Compound	Space group	Case	Method	Remark	Result
interstitial hydrogen near the interface between amorphous La2O3 and the underlying amorphous SiO2	-	1.6 Å into amorphous La2O3 from interface 1, bonded to 1 La + 1 O at charge +1 and to 3 La at charge -1, EF at the VBM of amorphous La2O3, vs H2 molecules	HISS	one site in one model; the H stays a proton, with its electrons on the stack's own atoms; not checked against measurements	formation energy of the defect with charge q = 0 1.93 eV
CFO* on Pt(111)	-	-	RPBE//rev-vdW-DF2	the same calculation in rev-vdW-DF2 missed its lab check	formation energy relative to H2O(g), CH4(g), HF(g) and H2(g) 2.38 eV
HNMe2 adsorbed on bare amorphous HfO2	-	coverage 0.84 per nm², intact	RPBE-D3//r2SCAN+rVV10	not checked against measurements; one small patch, and a learned potential made the glass	E_slab+ads − E_slab − E_ads,free -1.75 eV
4H-SiC	P6_3mc	Cl_C–Ga_Si center, 4H polytype, charge -1, spin 1/2, on the hexagonal site of C and the hexagonal site of Si, about C1 symmetry, nucleus: Cl with 2 Si at 2.15 to 2.45 Å and 1 Ga at 2.32 Å, part of the defect, 2.45 Å from the atom with the most spin	DD-PBE0 on HSE06 geometries	-	³⁵Cl quadrupole coupling constant -17.5 MHz; spin-up minus spin-down electron count in the atom's Voronoi cell 0.019 electrons
N-covered Ru(10-10) at a coverage of 8.7 N atoms/nm², starting from the clean surface	-	reaction N(g) → N(surface), in-plane supercell area: 0.92 nm2	RPBE//r2SCAN+rVV10	r2SCAN+rVV10 missed its lab check; r2SCAN+rVV10's magnetism here may be an artefact	mean energy of reaction for building up this coverage from zero -5.22 eV
Si	-	Zn_Si–Ni_i center, charge -1, spin 1/2, about Cs symmetry, nucleus: Ni with 5 Si at 2.30 to 2.34 Å and 1 Zn at 2.38 Å, part of the defect and with the most spin	r2SCAN on HSE06 geometries	transition-metal guests' couplings missed their lab check; the orbital term is left out, and may be large	b(⁶¹Ni) (A∥ = a_iso + 2b) 21.9 MHz
Ge	Fd-3m	interstitial B at the 30° Shockley partial, Burgers vector 1/6⟨112⟩, line along ⟨110⟩, glide plane (111), core structure: glide set, with its core atoms paired along the line, one defect per 16.1 Å of line	dielectric-dependent r2SCAN hybrid on r2SCAN geometries	the same calculation in r2SCAN missed its lab check in Si; an electronic state is unsure	dislocation binding energy with the Fermi level at the middle of the band gap, positive if attractive, defect charge +1 in the bulk and -1 at the dislocation core 1.60 eV
ScAl7N8	Cm	Li on Sc's site, an ordered alloy, with the pure elements as reservoirs	r2SCAN with HSE06 band edges	not checked against measurements	defect formation energy E^f for a mid-gap Fermi level 4.24 eV; favoured charge state with the Fermi energy at the middle of the band gap -2 e
the second intermediate in the aqueous cleavage of the Si-O bond of Si(OH)F2-OH by water	-	3 further explicit waters, in pure water, associative path; at this point: adduct	B3LYP-D4/C-PCM	-	d(Si–O) for the bond to the leaving group 1.698 Å
θ-Al2O3	C2/m	Mg on Al's site next to interstitial H, charge 0, C1 symmetry	DFT-r2SCAN	-	hydrogen–oxygen bond distance in the defect center 0.987 Å; H...O separation between the hydrogen of the defect and the closest acceptor it points towards 1.785 Å; total spin moment m_spin 0 μB
bare InAs(110)	-	etch step (*AsH)(*Cl)InCl2 → the surface without it + InCl3(g) (InCl3 leaving; once the site has reacted with 3 HCl), 1.57 nm² cell	ωB97M-V//r2SCAN+rVV10	not checked against measurements; it's only for a move to another site	reaction energy to the adsorbed products, before desorption 0.00 eV
low-cristobalite SiO2(101) (single-silanol coverage: 4.9 nm⁻²)	-	band of the symmetric N-C stretch of CH3 bonded to N (the higher in wavenumber of 2 such; 2 modes per cell) at the reacting site after the step Al-O-H* + Hf(NMe2)4 → Al-O-Hf(NMe2)3* + HNMe2 (earlier: AlMe3 monomer binds at O-H and loses Me as CH4, then H2O replaces the grafted group's Me with OH, releasing CH4 (twice)), slab model with a cell area of 1.6 nm²	r2SCAN+rVV10	the product may have lower forms	average length of the bonds undergoing the stretching vibration 1.450 Å; Cartesian harmonic force constant k coupling the two atoms along their bond 20.4 eV/Å²; share of the assigned vibration in the band 60 %